Simulation summary

InGaZnO4 in the amorphous phase, In atom (bonded to 5 O; 3.09 Å from the defect) at an O vacancy (charge 0; the missing O was bonded to 2 In and 1 Ga; nearest metals In at 1.9 Å, In at 1.9 Å, Ga at 3.0 Å, In at 3.1 Å and Ga at 3.5 Å) by r²SCAN (remark: not checked against measurements; a learned potential made the glass; with the core hole its sign may differ) -> initial-state In 1s binding energy relative to the average for indium in the defect-free film 0.28 eV, In 1s binding energy shift in the initial-state approximation, relative to the same atom without the defect 0.12 eV
amorphous In-Ga-Zn oxide (In:Ga:Zn = 3:1:1), In atom (bonded to 6 O; 2.73 Å from the defect) at interstitial H (charge -1; as a hydroxyl; nearest metals In at 2.5 Å, Zn at 2.7 Å, In at 2.7 Å, In at 2.8 Å and In at 3.1 Å) by r²SCAN (remark: not checked against measurements; a learned potential made the glass; it may ionize in a larger cell; metals trap two of the electrons, and in HSE06 such forms are almost never as stable as charge +1; includes a lasting rearrangement of the glass; without the cell's charged background, about 0.2 eV higher per unit of positive charge; with the core hole its sign may differ) -> initial-state In 1s binding energy relative to the average for indium in the defect-free film 0.06 eV, In 1s binding energy shift in the initial-state approximation, relative to the same atom without the defect -0.10 eV
amorphous phase of In-Ga-Zn-O with 10:1:1 cation stoichiometry, In atom (neighbours O at 2.08, 2.10, 2.19, 2.19 and 2.20 Å; nearest metal Ga at 3.08 Å; 1.92 Å from the defect) at an O vacancy (charge +2; the missing O was bonded to 3 In; nearest metals In at 1.9 Å, In at 2.2 Å, In at 2.6 Å, In at 3.5 Å and In at 3.7 Å) by r²SCAN (remark: not checked against measurements; a learned potential made the glass; the structure isn't a minimum in HSE06; includes a lasting rearrangement of the glass; without the cell's charged background, about 0.2 eV higher per unit of positive charge; with the core hole its sign may differ) -> initial-state In 1s binding energy relative to the average for indium in the defect-free film 0.27 eV, In 1s binding energy shift in the initial-state approximation, relative to the same atom without the defect 0.89 eV
In2O3 in the amorphous phase, In atom (bonded to 5 O; 3.90 Å from the defect) at interstitial H (charge +1; as a hydroxyl; nearest metals In at 2.6 Å, In at 2.6 Å, In at 2.6 Å, In at 3.1 Å and In at 3.5 Å) by r²SCAN (remark: not checked against measurements; a learned potential made the glass; without the cell's charged background, about 0.2 eV higher per unit of positive charge; with the core hole its sign may differ) -> initial-state In 1s binding energy relative to the average for indium in the defect-free film -0.18 eV, In 1s binding energy shift in the initial-state approximation, relative to the same atom without the defect 0.00 eV
amorphous phase of In-Ga-Zn-O with 5:1:3 cation stoichiometry, In atom (neighbours O at 2.04, 2.05, 2.05, 2.24 and 2.51 Å; nearest metal Ga at 3.22 Å; 2.28 Å from the defect) at an O vacancy (charge +2; the missing O was bonded to 3 In and 1 Zn; nearest metals In at 2.3 Å, In at 2.7 Å, Zn at 2.7 Å, In at 2.8 Å and In at 3.4 Å) by r²SCAN (remark: not checked against measurements; a learned potential made the glass; includes a lasting rearrangement of the glass; without the cell's charged background, about 0.2 eV higher per unit of positive charge; with the core hole its sign may differ) -> initial-state In 1s binding energy relative to the average for indium in the defect-free film 0.21 eV, In 1s binding energy shift in the initial-state approximation, relative to the same atom without the defect 0.60 eV
amorphous In-Ga mixed oxide with a molar In-to-Ga ratio of 1:1, In atom (with a share of the trapped electrons; neighbours O at 2.11, 2.16, 2.24, 2.25 and 2.28 Å; nearest metal In at 2.91 Å; 2.39 Å from the defect) at an O vacancy holding one H (charge -1; as H on metal; the missing O was bonded to 3 In and 1 Ga; nearest metals In at 2.0 Å, Ga at 2.1 Å, In at 2.2 Å, In at 2.4 Å and Ga at 3.2 Å) by r²SCAN (remark: not checked against measurements; a learned potential made the glass; it may ionize in a larger cell; metals trap two of the electrons, and in HSE06 such forms are almost never as stable as charge +1; without the cell's charged background, about 0.2 eV higher per unit of positive charge; with the core hole its sign may differ) -> initial-state In 1s binding energy relative to the average for indium in the defect-free film 0.06 eV, In 1s binding energy shift in the initial-state approximation, relative to the same atom without the defect -0.14 eV
amorphous phase of In-Ga-Zn-O with 2:1:3 cation stoichiometry, In atom (bonded to 6 O; to 5 O without the defect; 3.81 Å from the defect) at an O vacancy holding one H (charge -1; as H on metal; the missing O was bonded to 1 In, 2 Ga and 1 Zn; nearest metals Ga at 1.3 Å, In at 1.7 Å, Zn at 2.7 Å, Ga at 3.1 Å and Zn at 3.3 Å) by r²SCAN (remark: not checked against measurements; a learned potential made the glass; metals trap two of the electrons, and in HSE06 such forms are almost never as stable as charge +1; without the cell's charged background, about 0.2 eV higher per unit of positive charge; with the core hole its sign may differ) -> initial-state In 1s binding energy relative to the average for indium in the defect-free film 0.09 eV, In 1s binding energy shift in the initial-state approximation, relative to the same atom without the defect -0.23 eV
amorphous In-Ga-Zn oxide (In:Ga:Zn = 4:2:3), In atom (bonded to 5 O; to 6 O without the defect; 2.52 Å from the defect) at an O vacancy (charge +2; the missing O was bonded to 1 In, 1 Ga and 1 Zn; nearest metals Zn at 2.0 Å, Ga at 2.5 Å, In at 2.5 Å, Zn at 3.2 Å and Ga at 3.6 Å) by r²SCAN (remark: not checked against measurements; a learned potential made the glass; without the cell's charged background, about 0.2 eV higher per unit of positive charge; with the core hole its sign may differ) -> initial-state In 1s binding energy relative to the average for indium in the defect-free film 0.10 eV, In 1s binding energy shift in the initial-state approximation, relative to the same atom without the defect 0.26 eV
amorphous In-Zn mixed oxide with a molar In-to-Zn ratio of 1:2, In atom (with a share of the trapped electrons; neighbours O at 2.18, 2.20, 2.28 and 2.43 Å; nearest metal Zn at 2.93 Å; 1.95 Å from the defect) at an O vacancy (charge 0; the missing O was bonded to 1 In and 3 Zn; nearest metals In at 1.9 Å, Zn at 2.0 Å, Zn at 2.5 Å, Zn at 2.6 Å and Zn at 3.3 Å) by r²SCAN (remark: not checked against measurements; a learned potential made the glass; the structure isn't a minimum in HSE06; includes a lasting rearrangement of the glass; with the core hole its sign may differ) -> initial-state In 1s binding energy relative to the average for indium in the defect-free film 0.23 eV, In 1s binding energy shift in the initial-state approximation, relative to the same atom without the defect 0.12 eV
amorphous phase of In-Ga-Zn-O with 2:1:1 cation stoichiometry, In atom (bonded to 6 O and 1 H; to 6 O without the defect; 2.32 Å from the defect) at interstitial H (charge -1; as H on metal; nearest metals Ga at 1.5 Å, In at 2.3 Å, In at 2.9 Å, In at 3.1 Å and In at 3.3 Å) by r²SCAN (remark: not checked against measurements; a learned potential made the glass; usually not the lowest form at this charge; includes a lasting rearrangement of the glass; without the cell's charged background, about 0.2 eV higher per unit of positive charge; with the core hole its sign may differ) -> initial-state In 1s binding energy relative to the average for indium in the defect-free film 0.16 eV, In 1s binding energy shift in the initial-state approximation, relative to the same atom without the defect 0.76 eV
amorphous In-Ga-Zn oxide (In:Ga:Zn = 2:2:1), In atom (bonded to 4 O; 3.30 Å from the defect) at interstitial H (charge -1; as a hydroxyl; nearest metals Ga at 2.3 Å, In at 2.5 Å, In at 2.7 Å, In at 2.9 Å and Zn at 3.2 Å) by r²SCAN (remark: not checked against measurements; a learned potential made the glass; metals trap two of the electrons, and in HSE06 such forms are almost never as stable as charge +1; without the cell's charged background, about 0.2 eV higher per unit of positive charge; with the core hole its sign may differ) -> initial-state In 1s binding energy relative to the average for indium in the defect-free film 0.36 eV, In 1s binding energy shift in the initial-state approximation, relative to the same atom without the defect 0.07 eV
amorphous In-Zn mixed oxide with a molar In-to-Zn ratio of 1:3, In atom (bonded to 6 O; 3.69 Å from the defect) at an O vacancy holding one H (charge +1; as H on metal; the missing O was bonded to 2 In and 2 Zn; nearest metals Zn at 1.8 Å, Zn at 2.3 Å, In at 2.5 Å, In at 2.6 Å and Zn at 2.8 Å) by r²SCAN (remark: not checked against measurements; a learned potential made the glass; without the cell's charged background, about 0.2 eV higher per unit of positive charge; with the core hole its sign may differ) -> initial-state In 1s binding energy relative to the average for indium in the defect-free film 0.04 eV, In 1s binding energy shift in the initial-state approximation, relative to the same atom without the defect -0.05 eV
amorphous phase of In-Ga-Zn-O with 2:3:1 cation stoichiometry, In atom (bonded to 5 O and 1 H; to 5 O without the defect; 2.06 Å from the defect) at interstitial H (charge -1; as H on metal; nearest metals In at 1.8 Å, In at 2.1 Å, Ga at 2.9 Å, In at 3.0 Å and Ga at 3.4 Å) by r²SCAN (remark: not checked against measurements; a learned potential made the glass; usually not the lowest form at this charge; without the cell's charged background, about 0.2 eV higher per unit of positive charge; with the core hole its sign may differ) -> initial-state In 1s binding energy relative to the average for indium in the defect-free film 0.00 eV, In 1s binding energy shift in the initial-state approximation, relative to the same atom without the defect -0.10 eV
amorphous phase of In-Ga-Zn-O with 1:3:2 cation stoichiometry, In atom (bonded to 6 O; 3.35 Å from the defect) at an O vacancy holding one H (charge -1; as H on metal; the missing O was bonded to 2 Ga and 1 Zn; nearest metals Zn at 1.9 Å, Ga at 2.0 Å, Ga at 2.7 Å, Ga at 3.2 Å and In at 3.4 Å) by r²SCAN (remark: not checked against measurements; a learned potential made the glass; metals trap two of the electrons, and in HSE06 such forms are almost never as stable as charge +1; without the cell's charged background, about 0.2 eV higher per unit of positive charge; with the core hole its sign may differ) -> initial-state In 1s binding energy relative to the average for indium in the defect-free film -0.67 eV, In 1s binding energy shift in the initial-state approximation, relative to the same atom without the defect -0.07 eV
amorphous phase of In-Ga-Zn-O with 3:1:2 cation stoichiometry, In atom (bonded to 6 O; 3.86 Å from the defect) at interstitial H (charge +1; as a hydroxyl; nearest metals Zn at 2.2 Å, Ga at 2.5 Å, In at 2.6 Å, In at 2.9 Å and In at 2.9 Å) by r²SCAN (remark: not checked against measurements; a learned potential made the glass; without the cell's charged background, about 0.2 eV higher per unit of positive charge; with the core hole its sign may differ) -> initial-state In 1s binding energy relative to the average for indium in the defect-free film -0.14 eV, In 1s binding energy shift in the initial-state approximation, relative to the same atom without the defect 0.12 eV
amorphous In-Zn mixed oxide with a molar In-to-Zn ratio of 5:1, In atom (bonded to 6 O; 3.25 Å from the defect) at an O vacancy (charge 0; the missing O was bonded to 3 In; nearest metals In at 1.9 Å, In at 2.5 Å, In at 2.5 Å, In at 3.1 Å and In at 3.3 Å) by r²SCAN (remark: not checked against measurements; a learned potential made the glass; it may ionize in a larger cell; with the core hole its sign may differ) -> initial-state In 1s binding energy relative to the average for indium in the defect-free film 0.46 eV, In 1s binding energy shift in the initial-state approximation, relative to the same atom without the defect 0.08 eV